r2SCAN+rVV10 gives P (elemental phosphorus) (Cmce) (black-phosphorus-type structure, axes a < c < b, in tension along [100], other stresses relaxed) (remark: past the first instability in r2SCAN+rVV10) a length of the most stretched P–P bond at 22.5% tensile strain of 2.421 Å, a length of the most stretched P–P bond at 25% tensile strain of 2.432 Å, a length of the most stretched P–P bond at 27.5% tensile strain of 2.448 Å and a length of the most stretched P–P bond at 30% tensile strain of 2.462 Å.